Calculated properties

| Compound | Space group | Method | Result |
|---|---|---|---|
| LaBiOSe2 | P4/nmm | r2SCAN+D4 | lattice thermal conductivity in its worst direction at 300 K by the Boltzmann equation in r2SCAN 0.55 W/(m K); mean width of the phonons, as a share of their frequency, at 300 K by the Boltzmann equation in r2SCAN 4.1 %; ratio of the lattice thermal conductivity in r2SCAN with dispersion forces at 300 K in the best direction to that in the worst 6.5; free path beyond which half of the heat is carried at 300 K by the Boltzmann equation in r2SCAN 5.7 nm; mean lattice thermal conductivity with one isotope of each element at 300 K by the Boltzmann equation in r2SCAN 2.58 W/(m K); lattice thermal conductivity in r2SCAN with dispersion forces at 300 K in the best direction 3.6 W/(m K) |
| LaSe$_2$ | P2$_1$/c | r2SCAN+rVV10 | lattice thermal conductivity in its worst direction at 300 K by the Boltzmann equation in r2SCAN 2.29 W/(m K); share of the lattice thermal conductivity that is tunnelling between modes in r2SCAN with dispersion forces at 300 K 7 %; mean width of the phonons, as a share of their frequency, in r2SCAN with dispersion forces at 300 K 1.3 %; ratio of the best direction's lattice thermal conductivity to the worst's at 300 K by the Boltzmann equation in r2SCAN 1.18; free path beyond which half of the heat is carried at 300 K by the Boltzmann equation in r2SCAN 18.2 nm; mean lattice thermal conductivity with one isotope of each element at 300 K by the Boltzmann equation in r2SCAN 2.56 W/(m K) |